DFT results

We ran optPBE-vdW on Mn substituting for Co (Mn_Co) (next to 4 Co and 4 Ir) in IrCo₂Ga [F-43m] (substitution level 1/16) (remark: doubtful: it includes the strain energy of another functional's geometry) and found that its substitution energy E_sub is -0.79 eV. When a freestanding sheet of WSeTe [C2/m] (2 monolayers) is calculated with rVV10, the cleavage energy E_cl is 0.44 J m⁻².